At the optB88-vdW//r2SCAN+rVV10 level, trichloro(cyclopentadienyl)hafnium adsorbed on clean C54-TiSi2(001) (1.57 nm² surface unit cell) (remark: not checked against measurements; includes a rearrangement of the surface; the slab has a lower form) shows an adsorption energy for molecular (undissociated) adsorption, negative if favorable of -2.86 eV.

According to r2SCAN+rVV10, tetrakis(dimethylamido)hafnium adsorbed on a full inhibitor layer of butanethiol (bound by BuSH + OH* → C4H9S* + H2O; 3.1 per nm²) on amorphous Ta2O5 with 4.7 OH per nm² (1.27 nm² cell) (remark: not checked against measurements; one patch of a glass that a learned potential made; the slab has a lower form) has an adsorption energy for molecular (undissociated) adsorption, negative if favorable of -1.56 eV.

At the optB88-vdW//r2SCAN+rVV10 level, tricarbonyl(trimethylenemethane)ruthenium adsorbed on a full inhibitor layer of trimethoxy(propyl)silane (bound by Si(nPr)(OMe)3 → SiC6H15O3* + ½ H2; 1.9 per nm²), less one molecule per cell, on Ru(0001) (clean surface) (1.57 nm² surface unit cell) (remark: not checked against measurements) shows an adsorption energy for molecular (undissociated) adsorption, negative if favorable of -0.91 eV.

According to ωB97M-V//r2SCAN+rVV10, MoO2Cl2 adsorbed on a full inhibitor layer of butylphosphonic acid (bound by BuPO3H2 + OH* → PC4H10O3* + H2O; 3.4 per nm²), less one molecule per cell, on a-SiO2 with an OH site density of 4.1 sites/nm² (1.45 nm² surface unit cell) (remark: not checked against measurements; one patch of a glass that a learned potential made; the slab has a lower form) has an adsorption energy for molecular (undissociated) adsorption, negative if favorable of -1.26 eV.

At the rev-vdW-DF2//r2SCAN+rVV10 level, tricarbonyl(trimethylenemethane)ruthenium adsorbed on a full inhibitor layer of ethanol (bound by EtOH → C2H5O* + ½ H2; 4.7 per nm²) on Cu(111) (clean surface) (1.48 nm² surface unit cell) (remark: not checked against measurements) shows an adsorption energy for molecular (undissociated) adsorption, negative if favorable of -0.30 eV.

At the r2SCAN+rVV10 level, bis(ethylcyclopentadienyl)ruthenium adsorbed on a full inhibitor layer of (dimethylamino)trimethylsilane (bound by SiMe3(NMe2) + H* → SiC3H9* + C2H7N; 2.8 per nm²) on Cu2O(100) with 5.6 bridging OH per nm² (a model of copper's native oxide) (1.43 nm² cell) (remark: not checked against measurements) shows an adsorption energy for molecular (undissociated) adsorption, negative if favorable of -0.68 eV.

At the HSE06-D3(BJ)//r2SCAN+rVV10 level, dimethylbis(methylcyclopentadienyl)hafnium adsorbed on a full inhibitor layer of (dimethylamino)trimethylsilane (bound by SiMe3(NMe2) + H* → SiC3H9* + C2H7N; 2.5 per nm²), less one molecule per cell, on amorphous HfO2 with 6.7 OH per nm² (1.19 nm² cell) (remark: not checked against measurements; one patch of a glass that a learned potential made) shows an adsorption energy for molecular (undissociated) adsorption, negative if favorable of -1.29 eV.

At the rev-vdW-DF2//r2SCAN+rVV10 level, RuO4 adsorbed on amorphous TiO2 with 4.1 OH per nm² (1.46 nm² cell) (remark: not checked against measurements; one patch of a glass that a learned potential made) shows an adsorption energy for molecular (undissociated) adsorption, negative if favorable of -0.45 eV.

At the r2SCAN+rVV10 level, H2 adsorbed on TiN(111), with a full layer of O in the places of the next N, and H on one O in three, carrying the product of O-H* + RuCp2 → O-Ru(C5H5)* + CpH (0.93 nm² surface unit cell) (remark: not checked against measurements) shows an adsorption energy for molecular (undissociated) adsorption, negative if favorable of -0.11 eV.

According to HSE06-D3(BJ)//r2SCAN+rVV10, H2 adsorbed on amorphous Al2O3 with 7.2 OH per nm², carrying the product of O-H* + MoOCl4 → O-MoOCl3* + HCl (1.11 nm² cell) (remark: not checked against measurements; one patch of a glass that a learned potential made; the slab has a lower form) has an adsorption energy for molecular (undissociated) adsorption, negative if favorable of -0.14 eV.

According to optB88-vdW//r2SCAN+rVV10, GeH4 adsorbed on Si0.5Ge0.5(100)-(2×1) with the dangling bond of each dimer atom saturated by one Cl (1.22 nm² surface unit cell) (remark: not checked against measurements; one random arrangement of the alloy) has an adsorption energy for molecular (undissociated) adsorption, negative if favorable of -0.20 eV.

According to HSE06-D3(BJ)//r2SCAN+rVV10, HfCl4 adsorbed on a full inhibitor layer of trimethoxy(propyl)silane (bound by Si(nPr)(OMe)3 + H* → SiC5H13O2* + CH4O; 2.3 per nm²), less one molecule per cell, on hydroxylated monoclinic ZrO2(-111) facet bearing 4.5 bridging OH groups per square nanometer (1.33 nm² surface unit cell) (remark: not checked against measurements) has an adsorption energy for molecular (undissociated) adsorption, negative if favorable of -3.56 eV.

According to optB88-vdW//r2SCAN+rVV10, methoxo(methyl)bis(methylcyclopentadienyl)hafnium adsorbed on a full inhibitor layer of acetylacetone (enol) (bound by Hacac → C5H7O2* + ½ H2; 2.7 per nm²), less one molecule per cell, on W(110) (clean surface) (1.48 nm² surface unit cell) (remark: not checked against measurements) has an adsorption energy for molecular (undissociated) adsorption, negative if favorable of -1.35 eV.

According to HSE06-D3(BJ)//r2SCAN+rVV10, H2 adsorbed on β-Si3N4(0001) with 6.0 OH and 6.0 NH per nm², carrying the product of Ru(dmbd)(CO)3 → Ru(dmbd)(CO)2* + CO (1.50 nm² cell) (remark: not checked against measurements; the slab has a lower form) has an adsorption energy for molecular (undissociated) adsorption, negative if favorable of -0.10 eV.

At the optB88-vdW//r2SCAN+rVV10 level, HfCl4 adsorbed on a full inhibitor layer of butanethiol (bound by BuSH + OH* → C4H9S* + H2O; 5.2 per nm²) on a-InGaZnO4 with an OH site density of 6.9 sites/nm² (1.16 nm² surface unit cell) (remark: not checked against measurements; one patch of a glass that a learned potential made; the slab has a lower form) shows an adsorption energy for molecular (undissociated) adsorption, negative if favorable of -0.51 eV.